Simulation summary

r²SCAN gives Fe6Be2H (Fm-3m) a formation enthalpy of -0.03 eV atom⁻¹.

r2SCAN+rVV10 with HSE06 band edges predicts that single-layer WSi2N4 contacted by Pt (110) (remark: this method failed a lab check: a barrier's change between two contacts, against spectra) has a Schottky barrier Φ_n of 1.05 eV and a Schottky barrier Φ_p of 1.65 eV.

HSE06 + SOC predicts that GaP0.375Sb0.625/AlP on GaAs(110) has a VBM of GaP0.375Sb0.625 relative to AlP of 1.58 eV and a calculated band gap of AlP of 2.05 eV.

r2SCAN+rVV10 with HSE06 band edges gives the trigonal MgBr2 (0001)/trigonal SnSe2 (0001) heterojunction a VBM of MgBr2 relative to SnSe2 of -1.53 eV and a CBM of MgBr2 relative to SnSe2 of 2.66 eV.